DFT results

LC-ωPBE-D3(BJ)/SMD//B3LYP-D4 gives the aqueous cleavage of the Ga-O bond of Ga(OH)2(H2O)-OSn(OH)3 (a cluster model of an oxide of In, Ga, Zn or Sn, such as IGZO or ITO) by OH⁻ (3 extra explicit H2O, [etchant] = 1 M, hydrolysis pathway) (remark: this method missed its lab check; includes the metal's uptake of water; the metal may hold too few waters; forms with a further bridge, which can be much lower, were left out) a G(reactant complex) − G(separated reactants) at 25 °C of -106.7 kJ mol⁻¹, a free energy change from the separate reactants to the Ga-O bond-breaking transition state at 25 °C of -83.0 kJ mol⁻¹ and a product-complex free energy at 25 °C, referenced to the free reactants of -86.3 kJ mol⁻¹. LC-ωPBE-D3(BJ)/SMD//B3LYP-D4 predicts that H3PO4-mediated Si–O bond scission in the SiO2 model cluster Si(OSiH3)3-OSiH3 in water (3 added explicit waters, c(etchant) = 1 mol/L, along the associative path) (remark: this method missed its lab check) has a G(reactant complex) − G(separated reactants) at 25 °C of 29.8 kJ mol⁻¹, a ΔG(INT1, adduct) at 25 °C relative to separated reactants of 63.1 kJ mol⁻¹, a free energy of the hydrogen-transfer transition state TS2 with respect to the isolated reactants at 25 °C of 70.2 kJ mol⁻¹, a Gibbs free energy of the second intermediate (adduct) relative to the separated reactants at 25 °C of 72.0 kJ mol⁻¹ and a product-complex free energy at 25 °C, referenced to the free reactants of 33.7 kJ mol⁻¹. ωB97M-V/SMD//B3LYP-D4 gives the reaction of the OH⁻ anion with InCl2(H2O)–SbH2 (model compound for InSb) that cleaves the In–Sb linkage in water (3 extra explicit H2O, [etchant] = 1 M, hydrolysis pathway) (remark: this method missed its lab check; includes the metal's uptake of water; the metal may hold too few waters) a G(reactant complex) − G(separated reactants) at 25 °C of -36.7 kJ mol⁻¹, a Gibbs energy of the intermediate relative to the separated reactants (with the bond broken and no new group other than water on the metal, 25 °C) of 65.3 kJ/mol, a free energy of the hydrogen-transfer transition state TS2 with respect to the isolated reactants at 25 °C of 84.9 kJ mol⁻¹ and a product-complex free energy at 25 °C, referenced to the free reactants of 14.3 kJ mol⁻¹. r2SCAN-D4/SMD//B3LYP-D4 gives the aqueous cleavage of the Ge-S bond of Ge(OH)3-SGeH3 (a cluster model of sulfur-passivated germanium) by water (neat H₂O, associative path, 3 added explicit H₂O) (remark: this method missed its lab check) a G(reactant complex) − G(separated reactants) at 25 °C of 8.1 kJ mol⁻¹, a first transition-state Gibbs energy referenced to infinitely separated reactants (germanium–oxygen bond formation and 2 hydrogen transfers, 25 °C) of 50.6 kJ mol⁻¹, a ΔGIM relative to the sum of the isolated reactants (adduct intermediate, T = 25 °C) of 53.8 kJ mol⁻¹, a Gibbs free energy of TS2 (Ge–S bond cleavage) relative to the separated reactants at 25 °C of 75.8 kJ mol⁻¹ and a product-complex free energy at 25 °C, referenced to the free reactants of 27.9 kJ mol⁻¹. PBE0-D3(BJ)/SMD//B3LYP-D4 predicts that hydrolysis of the Si–N bond in the silicon nitride cluster model Si(OH)3-NHSi(OH)3 by water in aqueous solution (neat H₂O, associative path, 3 added explicit H₂O) (remark: this method missed its lab check) has a G(reactant complex) − G(separated reactants) at 25 °C of 2.0 kJ mol⁻¹, a relative Gibbs energy of TS1 (Si-O formation, 25 °C, separated reactants taken as zero) of 63.9 kJ mol⁻¹, a ΔG(INT1, adduct) at 25 °C relative to separated reactants of 59.6 kJ mol⁻¹, a Gibbs free energy of TS2 (2 H transfers) relative to the separated reactants at 25 °C of 63.6 kJ mol⁻¹, a Gibbs free energy of the second intermediate (adduct) relative to the separated reactants at 25 °C of 21.3 kJ mol⁻¹ and a G_rel of the 3rd TS (Si-N bond-breaking step, T = 25 °C, zero at isolated reactants) of 25.5 kJ mol⁻¹. ωB97M-V/SMD//B3LYP-D4 predicts that the Si-Si bond-breaking attack of OH⁻(aq) on the Si(SiH3)3-SiH3 cluster model of silicon (direct reaction in 1 M etchant without forming an adduct, 3 extra explicit solvent waters) (remark: this method missed its lab check) has a G(reactant complex) − G(separated reactants) at 25 °C of 34.2 kJ mol⁻¹, a ΔG‡ relative to separated reactants at 25 °C (TS1: Si–O forming, Si–Si breaking, H transfer) of 65.4 kJ mol⁻¹, a Gibbs energy with respect to the infinitely separated reactants of the intermediate with the bond cleaved and a new group attached to the centre at 25 °C of 40.4 kJ mol⁻¹, a free energy of the hydrogen-transfer transition state TS2 with respect to the isolated reactants at 25 °C of 57.7 kJ mol⁻¹ and a product-complex free energy at 25 °C, referenced to the free reactants of -52.9 kJ mol⁻¹. LC-ωPBE-D3(BJ)/SMD//B3LYP-D4 predicts that the oxidation of the Si–H bond in the silicon cluster model SiH(SiH3)2–H by HO2⁻ in aqueous solution (1 further explicit water, etchant at 1 mol/L, multistep oxidation) (remark: this method missed its lab check; with so few waters the separated reactants lie too high, so the etchant seems too reactive) has a G(reactant complex) − G(separated reactants) at 25 °C of 31.5 kJ mol⁻¹, a ΔGIM relative to the sum of the isolated reactants (adduct intermediate, T = 25 °C) of 19.2 kJ mol⁻¹, a free energy of the second transition state (formation of the H-O bond with cleavage of the Si-H and O-O bonds) with respect to the isolated reactants at 25 °C of 95.2 kJ mol⁻¹ and a product-complex free energy at 25 °C, referenced to the free reactants of -412.2 kJ mol⁻¹. PBE0-D3(BJ)/SMD//B3LYP-D4 gives Ge–Si bond oxidation in Ge(SiH3)(OH)2-SiH3 (SiGe model cluster) by aqueous HO2⁻ (oxidation via a stepwise pathway, no additional explicit solvent water, etchant at 1 M) (remark: this method missed its lab check; with so few waters the separated reactants lie too high, so the etchant seems too reactive) a G(reactant complex) − G(separated reactants) at 25 °C of -10.6 kJ mol⁻¹, a relative Gibbs energy of TS1 (Si-O formation, 25 °C, separated reactants taken as zero) of 0.9 kJ mol⁻¹, a Gibbs free energy change from the isolated reactants to the first intermediate, in which the bond remains intact, at 25 °C of -38.2 kJ mol⁻¹, a ΔG of IM2 relative to isolated reactants at 25 °C (bond broken, vacated site empty) of -34.2 kJ mol⁻¹, a Gibbs energy of the third transition state relative to the separated reactants (Ge-O forms and O-O breaks, 25 °C) of -4.4 kJ/mol and a product-complex free energy at 25 °C, referenced to the free reactants of -460.4 kJ mol⁻¹. ωB97M-V/C-PCM//B3LYP-D4 gives the aqueous cleavage of the Si-Cl bond of Si(OSiH3)3-Cl (a cluster model of SiO2 with leftover Cl) by acid hydrolysis with H3O⁺ (3 added explicit waters, c(etchant) = 1 mol/L, along the associative path) (remark: this method missed its lab check; probably too high, as the hydronium must stay beside the bond) a G(reactant complex) − G(separated reactants) at 25 °C of 49.9 kJ mol⁻¹, a relative Gibbs energy of TS1 (Si-O formation, 25 °C, separated reactants taken as zero) of 85.8 kJ mol⁻¹, a ΔGIM relative to the sum of the isolated reactants (adduct intermediate, T = 25 °C) of 88.4 kJ mol⁻¹, a Gibbs free energy of TS2 (Si–Cl bond cleavage with H transfer) relative to the separated reactants at 25 °C of 90.3 kJ mol⁻¹ and a product-complex free energy at 25 °C, referenced to the free reactants of 61.6 kJ mol⁻¹. r2SCAN-D4/SMD//B3LYP-D4 gives the aqueous cleavage of the Si-O bond of Si(CH3)2-O in the ring Si(CH3)2O(SiH2O)2 (a cluster model of a low-k organosilicate) by water (helped by H3PO4) (direct reaction in 1 M etchant without forming an adduct, 3 extra explicit solvent waters) (remark: this method missed its lab check) a G(reactant complex) − G(separated reactants) at 25 °C of 20.8 kJ mol⁻¹, an activation free energy with respect to the isolated reactants at 25 °C (Si–O scission with new Si–O bond formation and 2 H transfers) of 90.2 kJ mol⁻¹ and a product-complex free energy at 25 °C, referenced to the free reactants of 13.4 kJ mol⁻¹. LC-ωPBE-D3(BJ)/SMD//B3LYP-D4 predicts that the aqueous cleavage of the Si-H bond of SiH(SiH3)2-H (a cluster model of silicon) by water (3 further explicit waters, in pure water, associative path) (remark: this method missed its lab check) has a G(reactant complex) − G(separated reactants) at 25 °C of 21.9 kJ mol⁻¹, a ΔGIM relative to the sum of the isolated reactants (adduct intermediate, T = 25 °C) of 123.0 kJ mol⁻¹, a ΔG(TS2) vs. separated reactants (Si-H breaks, 2 H transfers, 25 °C) of 125.9 kJ mol⁻¹ and a product-complex free energy at 25 °C, referenced to the free reactants of -21.3 kJ mol⁻¹. ωB97M-V/SMD//B3LYP-D4 gives the rupture of the Ge–H bond in GeH2(GeH3)-H (a cluster representing germanium) on reaction with HF2⁻ in aqueous medium (direct reaction in 1 M etchant without forming an adduct, 3 extra explicit solvent waters) (remark: this method missed its lab check) a G(reactant complex) − G(separated reactants) at 25 °C of 29.7 kJ mol⁻¹, a Gibbs free energy of activation for Ge–F bond formation, Ge–H bond cleavage and H transfer at 25 °C relative to the separated reactants of 132.4 kJ mol⁻¹ and a product-complex free energy at 25 °C, referenced to the free reactants of 17.7 kJ mol⁻¹. PBE0-D3(BJ)/SMD//B3LYP-D4 gives the aqueous cleavage of the Ge-Ge bond of GeH2(GeH3)-GeH3 (a cluster model of germanium) by HF with H3O⁺ (direct mechanism with no adduct intermediate, 3 additional explicit waters, preformed etchant complex at 1 mol/L) (remark: this method missed its lab check) a G(reactant complex) − G(separated reactants) at 25 °C of 25.9 kJ mol⁻¹, a Gibbs energy of activation Δ‡G at 25 °C referenced to the separated reactants (Ge–F bond making, Ge–Ge bond breaking, 3 hydrogen transfers) of 178.5 kJ mol⁻¹ and a product-complex free energy at 25 °C, referenced to the free reactants of 35.5 kJ mol⁻¹. r2SCAN-D4/SMD//B3LYP-D4 predicts that the rupture of the Si–N linkage upon OH⁻ attack on SiH(OH)2–NHSiH3 (a molecular model of silicon nitride) in aqueous media (3 added explicit waters, c(etchant) = 1 mol/L, along the associative path) (remark: this method missed its lab check) has a G(reactant complex) − G(separated reactants) at 25 °C of -12.5 kJ mol⁻¹, a first transition-state Gibbs energy referenced to infinitely separated reactants (silicon–oxygen bond formation and 2 hydrogen transfers, 25 °C) of 35.1 kJ mol⁻¹, a ΔG(INT1, adduct) at 25 °C relative to separated reactants of 13.6 kJ mol⁻¹, a free energy of the hydrogen-transfer transition state TS2 with respect to the isolated reactants at 25 °C of 31.2 kJ mol⁻¹, a Gibbs free energy of the second intermediate (adduct) relative to the separated reactants at 25 °C of 28.0 kJ mol⁻¹ and a product-complex free energy at 25 °C, referenced to the free reactants of -46.2 kJ mol⁻¹. DLPNO-CCSD(T)/CBS//B3LYP-D4 plus ωB97M-V/SMD solvation predicts that F⁻-mediated splitting of Si(OH)F2-OSiH3 (SiO2 model cluster) at its Si–O bond under aqueous conditions (no further explicit waters, etchant at 1 mol/L, associative path) (remark: this method missed its lab check; with so few waters the separated reactants lie too high, so the etchant seems too reactive) has a G(reactant complex) − G(separated reactants) at 25 °C of -61.7 kJ mol⁻¹, a G(TS1) − G(separated reactants) for Si–F bond formation with H transfer at 25 °C of -30.9 kJ mol⁻¹, a ΔGIM relative to the sum of the isolated reactants (adduct intermediate, T = 25 °C) of -97.4 kJ mol⁻¹, a Gibbs free energy of TS2 (Si–O bond cleavage with H transfer) relative to the separated reactants at 25 °C of -6.1 kJ mol⁻¹ and a product-complex free energy at 25 °C, referenced to the free reactants of -56.3 kJ mol⁻¹. r2SCAN-D4/SMD//B3LYP-D4 predicts that the reaction in which Br2 in water oxidizes the indium–phosphorus bond of the InP model cluster InCl2(H2O)-PH2 (multistep oxidation in 1 M etchant with 3 extra explicit solvent waters) (remark: this method missed its lab check; includes the metal's uptake of water; the metal may hold too few waters) has a G(reactant complex) − G(separated reactants) at 25 °C of 11.6 kJ mol⁻¹, a Gibbs energy of the intermediate relative to the separated reactants (with the bond whole and no new group other than water on the metal after the oxidant has split, 25 °C) of -165.2 kJ/mol and a product-complex free energy at 25 °C, referenced to the free reactants of -235.9 kJ mol⁻¹.